First-principles data

| crystal | symmetry | system | theory | remark | result |
|---|---|---|---|---|---|
| amorphous In2O3 with one O atom replaced by Cl | - | site average | DD-PBE0 + transition-state theory with r2SCAN prefactors | a learned potential made the glass; not checked against measurements; a lower hop is often missed; one hop doesn't show how mobile it is | log10 of the lowest-barrier hop's rate per second (charge +1, Cl moves to another place, at 100 °C) -1.3; log10 of the lowest-barrier hop's rate per second (charge +1, Cl moves to another place, at 250 °C) 2.9; log10 of the lowest-barrier hop's rate per second (charge +1, Cl moves to another place, at 400 °C) 5.2 |
| gas-phase ligand exchange Rh(EtCp)(cod) + AlCl3 → Rh(cod)Cl + Al(EtCp)Cl2 | - | cod: 1,5-cyclooctadiene | ωB97M-V//ωB97X-D3(BJ) | - | Eckart tunneling factor at the highest transition state (100 °C) 1; Eckart tunneling factor at the highest transition state (200 °C) 1; Eckart tunneling factor at the highest transition state (300 °C) 1; Eckart tunneling factor at the highest transition state (400 °C) 1 |
| SiClI adsorbed on Ni/Si-terminated NiSi(010) (axes b < a < c) | - | - | rev-vdW-DF2 | - | shortest bond from adsorbate Si to surface Si 2.33 Å; shortest bond from adsorbate I to surface Ni 2.67 Å; Cl-Si bond length within the adsorbate 2.08 Å; Si-I bond length within the adsorbate 2.57 Å |
| a parallel bilayer of MgCl2 on PtS2 in AbC AbC stacking | - | sites lettered from the bottom, anions in capitals, strained to a common lattice | rev-vdW-DF2 | not checked against measurements | interlayer spacing between the facing atomic planes 3.041 Å; electrostatic potential step (vacuum above minus below) 230.8 mV; interlayer shear mode of rigid layers 19.9 cm-1; interlayer breathing mode of rigid layers 35.5 cm-1 |
| amorphous In-Ga-O with In:Ga = 1:2 | - | In atom (neighbours O at 2.02, 2.07, 2.28, 2.28, 2.32 and 2.56 Å; nearest metal In at 3.07 Å; 3.96 Å from the defect) at an O vacancy (charge +2; the missing O was bonded to 1 In and 3 Ga; nearest metals Ga at 1.8 Å, Ga at 2.3 Å, In at 2.8 Å, Ga at 3.2 Å and Ga at 3.5 Å) | r2SCAN meta-GGA | not checked against measurements; a learned potential made the glass; without the cell's charged background, about 0.2 eV higher per unit of positive charge; with the core hole its sign may differ | initial-state In 1s binding-energy shift (relative to its element's mean in the defect-free film) 0.35 eV; initial-state In 1s binding-energy shift (relative to the same atom without the defect) 0.39 eV |
| hydroxylated monoclinic ZrO2(001) surface (7.5 bridging OH/nm²) | - | N atom (in C9H24N3Zr; bonded to 2 C and Zr; one of 2 alike) of the adsorbed product of the step O-H* + Zr(NEtMe)4 → O-Zr(NEtMe)3* + HNEtMe, areal coverage of 0.93 per square nanometer | HSE06 ΔSCF on r2SCAN+rVV10 geometries | its lab check passed, but had no case like this; the product may have lower forms | core-level N 1s binding energy (from the vacuum level of the adsorbate-free surface, calibrated to one measured line) 402.33 eV |
| single Ir atom adsorbed on Mg(0001) | - | - | r2SCAN+rVV10 | - | distance to the nearest Mg atom (at the easiest hop's saddle) 2.38 Å; height above the clean surface's outermost atom (at the easiest hop's saddle) 1.21 Å; magnitude of its Hirshfeld spin moment (at the easiest hop's saddle) 0.00 μB |
| amorphous In-Ga-Zn oxide (In:Ga:Zn = 1:1:2) | - | O atom (bonded to 2 In and 2 Zn; 3.01 Å from the defect) at interstitial H (charge -1; as a hydroxyl; nearest metals Zn at 2.5 Å, Zn at 2.6 Å, Zn at 2.6 Å, Zn at 2.6 Å and In at 2.7 Å) | HSE06 on r2SCAN geometries | such values missed their lab check; a learned potential made the glass; it may ionize in a larger cell; metals trap two of the electrons, and in HSE06 such forms are almost never as stable as charge +1; includes a lasting rearrangement of the glass | quadrupole coupling C_Q of ¹⁷O 2.25 MHz |
| Si-doped monoclinic Hf0.75Zr0.25O2 (P21/c) with 6.25% of cation sites substituted | - | fully relaxed, single Hf23Zr7Si2O64 SQS | r2SCAN+rVV10 | - | effective coordination number of Si 4.4; mean bond length of Si 1.722 Å; effective coordination number of Hf 6.5; mean bond length of Hf 2.114 Å; effective coordination number of Zr 6.6; mean bond length of Zr 2.133 Å |
| one Ti atom on free-standing pristine monolayer 1H-WSe2, at 4% biaxial tension | - | - | HSE06+rVV10 on r2SCAN+rVV10 geometries | the same calculation in r2SCAN+rVV10 missed its lab check; at its deepest site the atom has taken the place of one W, which it pushed off | binding energy (at its deepest site, against the free atom, positive if bound) 3.98 eV |
| Co | P6_3/mmc, hexagonal | under uniaxial strain perpendicular to (10-10), in-plane lattice parameters fixed | DFT (PBEsol) | past the first instability in PBEsol | stiffness of the softest long-wavelength acoustic wave (at 15% tensile strain) -24.2 GPa; stiffness of the softest long-wavelength acoustic wave (at 18% tensile strain) -35.6 GPa; stiffness of the softest long-wavelength acoustic wave (at 21% tensile strain) -36.1 GPa |
| AlI3 + NiCl2 → AlClI3 + NiCl reaction with all species adsorbed on Al-terminated NiAl(100) | - | - | harmonic transition-state theory on rev-vdW-DF2 | this method missed its lab check on barriers; close to its periodic image, so may depend on the cell's size; further bonds break past the saddle | log10 of the forward rate constant in s⁻¹ (200 °C, per site at unit coverages) 7.0; log10 of the forward rate constant in s⁻¹ (300 °C, per site at unit coverages) 7.9; log10 of the forward rate constant in s⁻¹ (400 °C, per site at unit coverages) 8.5 |
| C | Fd-3m | vacancy of C next to interstitial H, net spin 2 μB at charge -1 and 1 μB at charge -2 | DD-r2SCAN | such values missed their lab check | vertical emission energy if radiative (electron capture at charge -1) 0.84 eV; vertical photoionization energy (electron release from charge -2) 1.11 eV; vertical emission energy if radiative (hole capture at charge -2) 4.48 eV; vertical photoionization energy (hole release from charge -1) 4.75 eV |
| a bilayer of α-In2Se3-type Ga2Te3 (fourfold side down) sliding from AbBcA BcCaB to AbBcA CaAbC stacking | - | sites lettered from the bottom, anions in capitals | r2SCAN+rVV10 | a layer's own planes slip at some shifts, so it may keep its form only by symmetry | lattice constant (fixed at the lone layer's) 4.093 Å |
| amorphous mixed oxide of indium, gallium and zinc in the atomic proportions 5:1:6 | - | O atom (of a hydroxyl; neighbours In at 2.14 Å (which has 6 O), In at 2.40 Å (5 O); H at 0.988 Å; 0.99 Å from the defect) at an O vacancy holding two H (charge +2; as one H on metal and a hydroxyl; the missing O was bonded to 2 In and 1 Ga; nearest metals Ga at 1.8 Å, In at 2.3 Å, In at 2.4 Å, Zn at 3.4 Å and Zn at 3.7 Å) | r2SCAN meta-GGA | not checked against measurements; a learned potential made the glass; without the cell's charged background, about 0.2 eV higher per unit of positive charge; with the core hole its sign may differ | initial-state O 1s binding-energy shift (relative to its element's mean in the defect-free film) 0.33 eV; initial-state O 1s binding-energy shift (relative to the same atom without the defect) 0.26 eV |
| monoclinic HfO2 | - | Br atom occupying an O lattice site, charge 0, spin 1/2, on the O site with 3 Hf at a mean 2.08 Å, about C1 symmetry, nucleus: Hf with 7 O at 2.04 to 2.23 Å, 3.24 Å from the atom with the most spin | PBEsol on HSE06 geometries | - | net spin on the atom (in its Voronoi cell) 0.043 electrons |
| F-decorated O vacancy near the interface of Al2O3 with 4H-SiC(0001) | - | 0.8 Å into the amorphous Al2O3 from interface 1, the Si face (0001) of 4H-SiC against Al2O3 | r2SCAN meta-GGA | one site in one model; a metastable level in HSE06; the glass itself may hold the carrier; includes a wider rearrangement of the stack; the same calculation in HSE06 missed its lab check | transition level above valence band of 4H-SiC (0/-1) 2.00 eV |
| Pd | Fm-3m, cubic | He bound to a monovacancy, 12 Pd neighboring He, counting the cost of forming the vacancy, relative to gas-phase He | r2SCAN+rVV10 on rescaled r2SCAN geometries | not checked against measurements; run without spin, though r2SCAN would give the crystal moments | solution energy (without zero-point energy) 2.40 eV; solution energy (with zero-point energy from r2SCAN) 2.46 eV |
| Sc(acac)3 adsorbed on Al/Sc-terminated Al3Sc(111) precovered with 15.3 Al per nm² | - | 2.03 nm² cell, acac: acetylacetonate | rev-vdW-DF2 | the surface itself rearranges; an adsorbed state may be short-lived | Sc-C bond length within the adsorbate 2.68 Å |
| reaction Ir(C2H4)2(acac)* → Ir(CH3C(O)CC(CH3)O)(C2H4)2* + H* on Ir(211) precovered with 6.6 CH3 per nm² | - | 1.82 nm² cell, acac: acetylacetonate | harmonic transition-state theory on optB88-vdW//rev-vdW-DF2 | the same calculation in rev-vdW-DF2 missed its lab check on clean surfaces' barriers; the barrier may be far too high, as the path may not begin at the reactant's lowest pose; DFT didn't follow the whole path; may be too fast, as any rise to the separated fragments isn't counted | log10 of the forward rate constant in s⁻¹ (200 °C) -5.0; log10 of the forward rate constant in s⁻¹ (300 °C) -2.0; log10 of the forward rate constant in s⁻¹ (400 °C) 0.1; log10 of the reaction probability per collision from the gas (300 °C, if the layer doesn't block it) -12.0 |
| HF2⁻-mediated Ga–O bond scission in the Ga2O3 model cluster GaCl2(H2O)-OGa(OH)2(H2O) in water | - | 1 M etchant, 3 extra explicit solvent waters, competing path to the lowest found, bond from metal to incoming group forms first | r2SCAN-D4/SMD//B3LYP-D4 | this method missed its lab check; the metal has fewer neighbors than in many solids, so may react far more easily than its film; the metal may hold too few waters; ωB97M-V's barriers on metals are below measured ones; forms with a further bridge, which can be much lower, were left out | Gibbs energy barrier at 25 °C (largest rise from the reactants or any minimum reached first) 36.2 kJ/mol |
| bare rutile SnO2(110) | - | ordered monolayer of the carboxylic acid C7H6O2 (R-COOH → RCOO* + H*, R = phenyl, H* on a surface anion), 2.33 molecules per nm², 1 per cell | optB88-vdW on rev-vdW-DF2 geometries | not checked against measurements; sensitive to the slab's thickness | reaction energy per molecule (from the uncoated surface and the gas, negative if favourable) -2.86 eV |
| β-Si3N4(0001) with 6.0 NH2 and 6.0 NH per nm², following addition of 2.7 HCl per nm² | - | one impact of a neutral 50 eV Ar atom, incident along the normal, on a line that passes 1.67 Å from Cl 1.9 Å above the top and 1.51 Å from H 0.5 Å above the top, slab at 0 K, at the moment of the greatest force on the projectile | r2SCAN+rVV10 on r2SCAN geometries | not checked against measurements; one trajectory, not a mean | potential energy (relative to the slab at rest and the projectile far away) 12.30 eV |
| F-terminated α-quartz SiO2(0001) (9.7 F/nm²) | - | etch step (*O)SiF3 + ClF3(g) → *OClF2 + SiF4(g) (ClF3 breaking the last Si-O back bond; once the site has reacted with 1 HF), 1.44 nm² surface cell | rev-vdW-DF2//r2SCAN+rVV10 | r2SCAN+rVV10 missed its lab check on barriers; a higher saddle may lie on the way; a lower path may exist; the saddle covers only a later part of the step | activation barrier (from the adsorbed state) 1.65 eV; transition-state energy (relative to the separated reactants) 1.44 eV; overall barrier (largest rise from any state to a later one, desorption included) 1.65 eV |